First-principles data

We ran PET-OMat-S (machine-learned potential) on SnTiSr₂O₆ (P4/mmm) (+4.5% shear, axes [110] and [001]) and found that its strain energy is 7.495 meV per atom and its shear stress σ_s is 4.090 GPa.
We ran EAM (force field) on CuNiCo (P3m1) (uniaxial strain ∥ [112̄0]: -1.6%) and found that its strain energy is 1.895 meV per atom and its uniaxial tensile stress (negative in compression) is -3.486 GPa.